DFT results

[OFR2] InTaO4 (C2/m): computed maximum bandgap in the neighbourhood of the Fermi energy = 3.527 eV, computed E_gap (HOMO-LUMO) = 3.527 eV
[DFT-HSE06] ScBiS3 (#11), P atom occupying a S lattice site (PS) (next to 3 Bi), 1 of 24 replaced: computed maximum bandgap in the neighbourhood of the Fermi energy = 1.057 eV, computed E_gap (HOMO-LUMO) = 1.057 eV, net spin magnetisation per cell = 1 μ_B, largest local magnetic moment (spin contribution) = 0.557 μ_B